Computed values

second transition structure along the aqueous reaction pathway for F⁻-mediated Si–O scission in SiO2 modeled as a Si(OSiH3)(OH)2-OSiH3 cluster, 4 further explicit waters, etchant at 1 mol/L, associative path; at this point: Si-O breaks by ωB97M-V/SMD//B3LYP-D4 → Si-O Wiberg bond order (bond to the leaving group) 0.19, intrinsic atomic orbital charge on the central Si 1.95 e, intrinsic atomic orbital charge on the leaving O -1.04 e
the first intermediate in the aqueous cleavage of the Si-O bond of SiF3-OSi(OH)3 (a cluster model of SiO2) by HF2⁻, 6 further explicit waters, etchant at 1 mol/L, associative path; at this point: adduct by ωB97M-V/SMD//B3LYP-D4 → Si-O Wiberg bond order (bond to the leaving group) 0.69, intrinsic atomic orbital charge on the central Si 2.05 e, intrinsic atomic orbital charge on the leaving O -1.03 e
second intermediate along the reaction coordinate for Si–O cleavage by OH⁻ in water (SiO2 modeled as a SiF3-OSi(OH)3 cluster), 2 further explicit waters, etchant at 1 mol/L, associative path; at this point: adduct by ωB97M-V/SMD//B3LYP-D4 → Si-O Wiberg bond order (bond to the leaving group) 0.57, intrinsic atomic orbital charge on the central Si 1.95 e, intrinsic atomic orbital charge on the leaving O -1.04 e
third transition state in the aqueous cleavage of the Si-O bond of Si(OSiH3)2(OH)-OH (a cluster model of SiO2) by two HF, 3 further explicit waters, etchant at 1 mol/L, its parts already together, associative path; at this point: Si-O breaks by ωB97M-V/SMD//B3LYP-D4 → Si-O Wiberg bond order (bond to the leaving group) 0.20, intrinsic atomic orbital charge on the central Si 1.96 e, intrinsic atomic orbital charge on the leaving O -0.74 e
the intermediate in the aqueous cleavage of the Si-O bond of Si(CH3)2(OH)-OSiH3 (a cluster model of a low-k organosilicate) by OH⁻ with N(CH3)4⁺, 3 further explicit waters, etchant at 1 mol/L, its parts already together, associative path; at this point: adduct by ωB97M-V/SMD//B3LYP-D4 → Si-O Wiberg bond order (bond to the leaving group) 0.41, intrinsic atomic orbital charge on the central Si 1.65 e, intrinsic atomic orbital charge on the leaving O -1.02 e
second transition state in the aqueous cleavage of the Si-O bond of Si(OSiH3)(CH3)2-OSiH3 (a low-k organosilicate cluster model) by H2F3⁻, 3 further explicit waters, etchant at 1 mol/L, associative path; at this point: Si-O breaks by ωB97M-V/SMD//B3LYP-D4 → Si-O Wiberg bond order (bond to the leaving group) 0.19, intrinsic atomic orbital charge on the central Si 1.72 e, intrinsic atomic orbital charge on the leaving O -0.91 e
third transition state in the aqueous cleavage of the Si-O bond of SiF3-OSiH3 (a cluster model of SiO2) by NH2OH (by its O), 3 further explicit waters, etchant at 1 mol/L, associative path; at this point: Si-O forms by ωB97M-V/SMD//B3LYP-D4 → Si-O Wiberg bond order (bond to the leaving group) 0.65, intrinsic atomic orbital charge on the central Si 1.98 e, intrinsic atomic orbital charge on the leaving O -1.02 e, Si-O Wiberg bond order (forming bond) 0.06
first transition state in the aqueous cleavage of the Si-O bond of SiF3-OAl(OH)2(H2O) (a cluster model of a silicate of Al) by acid hydrolysis with H3O⁺, 3 further explicit waters, etchant at 1 mol/L, associative path; at this point: Si-O forms and H transfer by ωB97M-V/SMD//B3LYP-D4 → Si-O Wiberg bond order (bond to the leaving group) 0.83, intrinsic atomic orbital charge on the central Si 2.01 e, intrinsic atomic orbital charge on the leaving O -1.08 e, Si-O Wiberg bond order (forming bond) 0.38